NaH<sub>3</sub>F<sub>4</sub> (R-3) by r2SCAN+rVV10 → volume per atom 10 Å³/atom
Ca2Mg3CdN4 (P3m1) by a fit to the RPA's screening (on r2SCAN's bands) → screening wavenumber 1.33 Å⁻¹
Eu<sub>2</sub>Rh<sub>5</sub>B<sub>4</sub> (Fmmm) by DFT (r2SCAN) → net magnetization 1.2 Bohr magnetons per atom
NaLiMg2N2 (P21/m) by hybrid DFT (HSE06) → computed minimum direct band gap 1.99 eV
Ag2FeSnS4 (Pm) by r2SCAN+rVV10 → net magnetization 0.0 Bohr magnetons per atom
G-phase Ti<sub>6</sub>Ni<sub>16</sub>Si<sub>7</sub> by r2SCAN+rVV10 → computed bandgap 0.0 eV
Fe<sub>4</sub>O(BO<sub>3</sub>)<sub>3</sub> (P3) by r2SCAN+U → computed bandgap 1.0 eV
Rb2Hg3Te4 (Ibam) by r2SCAN+rVV10 → ΔE<sub>f</sub> -0.6 eV atom⁻¹
AgBi<sub>2</sub>O<sub>2</sub>Br<sub>3</sub> (I4/mmm) by r2SCAN+rVV10 → bulk modulus B 51 GPa
Pt2SeBr2 (C2/c) by hybrid DFT (HSE06) → computed minimum direct band gap 1.86 eV
dimanganese silicate (Mn<sub>2</sub>SiO<sub>4</sub>) (Imma) by r2SCAN+U → ρ 4.45 g/cm³, energy above the convex hull of competing phases 43 meV atom⁻¹ [lab value: Mn2SiO4 (tephroite, Pnma): density 4.1 g/cm³ (mineral specific gravity)]
K<sub>2</sub>Li<sub>14</sub>Zr<sub>3</sub>O<sub>14</sub> (Immm) by G0W0 from r2SCAN → computed E<sub>g</sub>,dir − E<sub>g</sub> (G0W0, no excitonic effects) 0.01 eV